## orthorhombic CaLa₃Bi₂ (No. 71)
r²SCAN results
E_f: -0.85 eV per atom

## monoclinic Hf₂GeO₆ (No. 5)
PBE results
E_f: -2.78 eV per atom

## Si2CS2 (I-4m2)
HSEsol results
E_f: -0.47 eV per atom

## NaMgSb (P63/mmc)
HSEsol results
E_f: -0.51 eV per atom

## rhombohedral CsBe₂(BO₃)F₂ (No. 155)
r²SCAN results
E_f: -3.04 eV per atom

## CrGe (Pnma), no spin
r²SCAN results
E_f: 0.27 eV per atom

## orthorhombic Hf₂WO₆ (No. 65)
r²SCAN results
E_f: -3.09 eV per atom

## monoclinic YbAs₂O₄Cl (No. 14)
r²SCAN results
E_f: -1.95 eV per atom

## trigonal BaSc₂ZrSe₆ (No. 149)
r2SCAN+rVV10 results
E_f: -1.94 eV per atom

## Nb2ZnBi2 (Immm)
PBE results
E_f: 0.22 eV per atom

## monoclinic Li₂Mn₂(PO₄)₃ (No. 14)
r2SCAN+U results
E_f: -2.37 eV per atom

## Ti3Pt3Sn2Ge (P3m1)
r²SCAN results
E_f: -0.93 eV per atom

## cubic CsBiF₆ (No. 216)
r²SCAN results
E_f: -2.36 eV per atom

## cubic Tl₃TaS₄ (No. 215)
r²SCAN results
E_f: -0.68 eV per atom

## cubic K₃TlBr₄ (No. 221)
r2SCAN+rVV10 results
E_f: -1.72 eV per atom

## monoclinic K₄Mn₃H₂S₆ (No. 5)
r²SCAN results
E_f: -1.12 eV per atom

## hexagonal ScMn₃Fe₃P₄ (No. 187)
r²SCAN results
E_f: -0.67 eV per atom

## trigonal Cs₃Ba₆Ge₂Cl₇ (No. 162)
r²SCAN results
E_f: -1.93 eV per atom

## orthorhombic CsI₂Br (No. 62)
r2SCAN+rVV10 results
E_f: -1.06 eV per atom

## orthorhombic KCuCrSe₃ (No. 63)
PBE results
E_f: -0.60 eV per atom

## sylvanite AgAuTe₄
vdW-DF3-opt2 results
E_f: -0.06 eV per atom

## tetragonal LiAgFeF₆ (No. 102)
r2SCANh results
E_f: -2.36 eV per atom

## orthorhombic ZrCoSi (No. 62), no spin
r²SCAN results
E_f: -0.81 eV per atom

## orthorhombic ScNiB (No. 62)
r²SCAN results
E_f: -0.55 eV per atom